First-principles data

formula, symmetry, functional, result
CrFe2ZnN, #123, MACE-MPA-0 (machine-learned potential), shear modulus (Hill average) 78.01 GPa; Young's modulus (Hill average) 198.4 GPa; elastic constant C11 263.5 GPa; elastic constant C12 98.17 GPa; elastic constant C13 85.82 GPa; elastic constant C33 240.1 GPa
CsYIn2I4Br2, #1, MACE-MPA-0 (machine-learned potential), shear modulus (Hill average) 2.24 GPa; Young's modulus (Hill average) 6.15 GPa; highest zone-centre vibration of the computed cell 159.9 cm⁻¹; energy of mixing from CsYIn2Br6 and CsYIn2I6 in the R3 structure -4.283 meV/atom; Poisson's ratio (Hill average) 0.372; longitudinal speed of sound in a polycrystal 1.720 km/s
SrZrN2, R-3m, DFT (r2SCAN), shear modulus (Hill average) 117.0 GPa; Young's modulus (Hill average) 283.0 GPa; elastic constant C11 326.0 GPa; elastic constant C12 84.70 GPa; elastic constant C13 72.35 GPa
Y4Sc2C3, #12, PET-MAD-S 1.6 (machine-learned potential), shear modulus (Hill average) 28.24 GPa; Young's modulus (Hill average) 70.48 GPa; Poisson's ratio (Hill average) 0.248; longitudinal speed of sound in a polycrystal 4.532 km/s; transverse speed of sound in a polycrystal 2.624 km/s; elastic Debye temperature 311.0 K
MgNbNi2, #123, PET-OMat-S (machine-learned potential), shear modulus (Hill average) 47.98 GPa; Young's modulus (Hill average) 126.5 GPa; elastic constant C11 166.1 GPa; elastic constant C12 69.55 GPa; elastic constant C13 107.5 GPa; elastic constant C33 148.9 GPa
Y4Zr3TaAs4, C2/m, PET-OMat-S (machine-learned potential), shear modulus (Hill average) 50.46 GPa; Young's modulus (Hill average) 128.3 GPa; highest zone-centre vibration of the computed cell 246.3 cm⁻¹; energy of mixing from YZrAs and YTaAs in the I4/mmm structure 12.85 meV/atom; Poisson's ratio (Hill average) 0.271; longitudinal speed of sound in a polycrystal 4.779 km/s
InBiTe2, #166, GAM, shear modulus (Hill average) 14.38 GPa; Young's modulus (Hill average) 35.44 GPa; elastic constant C11 47.69 GPa; elastic constant C12 11.93 GPa; elastic constant C13 13.77 GPa; elastic constant C33 28.92 GPa
ordered Rb2S0.5Se0.5, #123, PET-OMat-S (machine-learned potential), shear modulus (Hill average) 6.81 GPa; Young's modulus (Hill average) 17.66 GPa; elastic constant C11 22.71 GPa; elastic constant C12 11.85 GPa; elastic constant C13 8.53 GPa; elastic constant C33 27.00 GPa
KInS2, R3m, DFT (PBEsol), shear modulus (Hill average) 25.28 GPa; Young's modulus (Hill average) 64.51 GPa; elastic constant C11 86.42 GPa; elastic constant C12 37.90 GPa; elastic constant C13 23.39 GPa
Ta2HfW5, #115, SevenNet-l3i5 (machine-learned potential), shear modulus (Hill average) 47.16 GPa; Young's modulus (Hill average) 133.4 GPa; elastic constant C11 336.1 GPa; elastic constant C12 228.7 GPa; elastic constant C13 229.1 GPa; elastic constant C33 298.7 GPa
NaAg2ScCl6, #148, DFT (PBEsol), shear modulus (Hill average) 10.52 GPa; Young's modulus (Hill average) 28.25 GPa; elastic constant C11 42.72 GPa; elastic constant C12 22.65 GPa; elastic constant C13 23.53 GPa; elastic constant C33 45.38 GPa
Na2RhO2F, #164, SOGGA11, shear modulus (Hill average) 53.39 GPa; Young's modulus (Hill average) 132.8 GPa; elastic constant C11 189.0 GPa; elastic constant C12 50.93 GPa; elastic constant C13 42.42 GPa
Na2Mg2AsBi, #99, PET-OMat-S (machine-learned potential), shear modulus (Hill average) 15.34 GPa; Young's modulus (Hill average) 38.69 GPa; elastic constant C11 59.13 GPa; elastic constant C12 6.56 GPa; elastic constant C13 15.27 GPa; elastic constant C33 50.44 GPa
lithium aluminum diselenide, #164, PET-MAD-S 1.6 (machine-learned potential), shear modulus (Hill average) 31.25 GPa; Young's modulus (Hill average) 78.86 GPa; elastic constant C11 129.2 GPa; elastic constant C12 47.68 GPa; elastic constant C13 17.20 GPa; elastic constant C33 90.50 GPa
ordered Ba0.25Ca0.75Ge2, #155, PET-MAD-S 1.6 (machine-learned potential), shear modulus (Hill average) 10.50 GPa; Young's modulus (Hill average) 29.50 GPa; elastic constant C11 70.00 GPa; elastic constant C12 51.30 GPa; elastic constant C13 33.46 GPa; elastic constant C33 87.36 GPa
CaAl2P2, R-3m, PET-OMAD-S (machine-learned potential), shear modulus (Hill average) 44.82 GPa; Young's modulus (Hill average) 110.2 GPa; elastic constant C11 143.3 GPa; elastic constant C12 32.55 GPa; elastic constant C13 35.60 GPa; elastic constant C33 119.2 GPa
BaAuZn2Si, I4mm, PET-OMat-S (machine-learned potential), shear modulus (Hill average) 25.20 GPa; Young's modulus (Hill average) 66.00 GPa; elastic constant C11 90.63 GPa; elastic constant C12 32.07 GPa; elastic constant C13 46.94 GPa; elastic constant C33 87.55 GPa
Ta3W2Mo, #123, PET-OMat-S (machine-learned potential), shear modulus (Hill average) 64.28 GPa; Young's modulus (Hill average) 176.5 GPa; elastic constant C11 341.4 GPa; elastic constant C12 176.0 GPa; elastic constant C13 176.5 GPa; elastic constant C33 343.4 GPa
CdY2PbO6, #146, DFT (PBEsol), shear modulus (Hill average) 46.22 GPa; Young's modulus (Hill average) 124.1 GPa; elastic constant C11 222.7 GPa; elastic constant C12 129.8 GPa; elastic constant C13 91.53 GPa
Ca2TiGeO6, #225, rigid-ion Morse (force field), shear modulus (Hill average) 114.1 GPa; Young's modulus (Hill average) 286.5 GPa; elastic constant C11 311.4 GPa; elastic constant C12 137.7 GPa; elastic constant C44 136.9 GPa; Poisson's ratio (Hill average) 0.256
Ba2MgIn3, #8, PET-MAD-S 1.6 (machine-learned potential), shear modulus (Hill average) 21.53 GPa; Young's modulus (Hill average) 52.40 GPa; Poisson's ratio (Hill average) 0.217; longitudinal speed of sound in a polycrystal 3.314 km/s; transverse speed of sound in a polycrystal 1.993 km/s; elastic Debye temperature 204.9 K
Mg2Cd3Se2S3, Cm, PET-OMat-S (machine-learned potential), shear modulus (Hill average) 17.15 GPa; Young's modulus (Hill average) 46.13 GPa; highest zone-centre vibration of the computed cell 325.7 cm⁻¹; energy of mixing from Mg2Cd3Se5 and Mg2Cd3S5 in the Cm structure 3.342 meV/atom; Poisson's ratio (Hill average) 0.345; longitudinal speed of sound in a polycrystal 4.235 km/s
Ag2Au2Br3Cl5, P1, rVV10, shear modulus (Hill average) 7.53 GPa; Young's modulus (Hill average) 20.36 GPa; highest zone-centre vibration of the computed cell 311.2 cm⁻¹; energy of mixing from AgAuCl4 and AgAuBr4 in the C2/c structure -0.275 meV/atom; Poisson's ratio (Hill average) 0.352; hole mass (harmonic mean over directions) 1.216 m_e
In2GaAlSb4, I-4, DFT (LDA), shear modulus (Hill average) 27.69 GPa; Young's modulus (Hill average) 70.38 GPa; elastic constant C11 76.95 GPa; elastic constant C12 38.53 GPa; elastic constant C13 38.46 GPa